Simulation summary

Q: What does DFT (PBE) give for InBP2 (R3m) (-1.2% biaxial strain in the (0001) plane)?
A: The strain normal to the (0001) plane is 0.545 %.

Task: estimate the DFT (r2SCAN) result for alpha-quartz SiO2 (P3221) (+0.5% biaxial strain in the (0001) plane).
Answer: strain normal to the (0001) plane -0.152 %

Q: What does DFT (PBEsol) give for Ta3Mo2CrN6 (P3m1) (+1% biaxial strain in the (0001) plane)?
A: The strain normal to the (0001) plane is -0.448 %.

Task: estimate the PBE+D3(BJ) result for WMoS$_4$ (P-6m2) (-1% biaxial strain in the (0001) plane).
Answer: strain normal to the (0001) plane 0.332 %

Q: What does DFT (PBEsol) give for Pb$_2$SSe (R-3m) (+1% biaxial strain in the (0001) plane)?
A: The strain normal to the (0001) plane is -1.087 %.

Task: estimate the DFT (PBEsol) result for AlBNP (P3m1) (-1% biaxial strain in the (0001) plane).
Answer: strain normal to the (0001) plane 0.304 %

Q: What does DFT (PBEsol) give for copper aluminum telluride (P3m1) (-2% biaxial strain in the (0001) plane)?
A: The strain normal to the (0001) plane is 1.234 %.

Task: estimate the DFT (PBE) result for In$_2$Ga$_5$AlN$_8$ (P3m1) (+1.6% biaxial strain in the (0001) plane).
Answer: strain normal to the (0001) plane -0.819 %

Task: estimate the rev-vdW-DF2 result for SnGeBi$_2$Te$_5$ (R3m) (-0.5% biaxial strain in the (0001) plane).
Answer: strain normal to the (0001) plane 0.468 %

Task: estimate the DFT (PBEsol) result for MoSi$_2$C$_3$ (P3m1) (+1% biaxial strain in the (0001) plane).
Answer: strain normal to the (0001) plane -0.461 %

Task: estimate the DFT (PBEsol) result for MgZn$_4$O$_5$ (P3m1) (+0.5% biaxial strain in the (0001) plane).
Answer: strain normal to the (0001) plane -0.532 %

Task: estimate the DFT (PBEsol) result for Sn3SiGe5C9 (P31m) (+1% biaxial strain in the (0001) plane).
Answer: strain normal to the (0001) plane -0.295 %

Q: What does PBE+D3(BJ) give for MoSSe (P-6m2) (+0.75% biaxial strain in the (0001) plane)?
A: The strain normal to the (0001) plane is -0.274 %.

Task: estimate the rev-vdW-DF2 result for ZnPb$_2$SnO$_5$ (P3m1) (-1.6% biaxial strain in the (0001) plane).
Answer: strain normal to the (0001) plane 1.786 %

Task: estimate the DFT (PBEsol) result for niobium subcarbide (P-3m1) (-0.5% biaxial strain in the (0001) plane).
Answer: strain normal to the (0001) plane 0.308 %

Q: What does DFT (PBE) give for δ3-molybdenum mononitride (-1.5% biaxial strain in the (0001) plane)?
A: The strain normal to the (0001) plane is 0.898 %.

Task: estimate the DFT (PBEsol) result for Ru$_3$Ni$_5$Ge$_2$Si$_2$ (P3m1) (+1.6% biaxial strain in the (0001) plane).
Answer: strain normal to the (0001) plane -1.367 %

Task: estimate the DFT (PBEsol) result for Ti3W3Ru7 (R3m) (-2.4% biaxial strain in the (0001) plane).
Answer: strain normal to the (0001) plane 2.195 %

Q: What does DFT (r2SCAN) give for huntite-type LaFe$_3$B$_4$O$_{12}$ (-0.75% biaxial strain in the (0001) plane) (remark: not the ground state)?
A: The strain normal to the (0001) plane is 0.866 %.

Task: estimate the PBE+D3(BJ) result for W$_3$MoS$_3$Se$_5$ (P3m1) (-3.6% biaxial strain in the (0001) plane).
Answer: strain normal to the (0001) plane 1.358 %

Q: What does DFT (LDA) give for Pb$_3$S$_2$Se (P-3m1) (+1.6% biaxial strain in the (0001) plane)?
A: The strain normal to the (0001) plane is -1.758 %.

Task: estimate the DFT (PBEsol) result for hcp cobalt (+1.2% biaxial strain in the (0001) plane).
Answer: strain normal to the (0001) plane -0.658 %

Q: What does DFT (PBEsol) give for hcp copper (+1% biaxial strain in the (0001) plane)?
A: The strain normal to the (0001) plane is -0.720 %.

Q: What does DFT (PBE) give for platinum dibismuthide (P31m) (-1% biaxial strain in the (0001) plane)?
A: The strain normal to the (0001) plane is 1.263 %.